DFT results

monoclinic La₆Ti₃O₅Se₉ in C2/m, monoclinic | r²SCAN | computed band gap: 0.00 eV
orthorhombic NaUO₂(BO₃) in Pbcm, orthorhombic | HSE | computed band gap: 3.92 eV